Computed values

According to RPBE//rev-vdW-DF2, ring opening of adsorbed cyclo[CCH(O)CH2CH2CCHCHCH] to CCHCHCHCCH2CH2CHO* on Rh(111) has an energy barrier for the surface reaction from the adsorbed initial state of 0.76 eV.
According to optB88-vdW//rev-vdW-DF2, the dissociation of adsorbed EtCp into cyclo[C(CHCH3)CHCHCHCH]* and H* on the Ru(10-11) surface (remark: the same calculation in rev-vdW-DF2 missed its lab check) has an energy barrier for the surface reaction from the adsorbed initial state of 0.07 eV.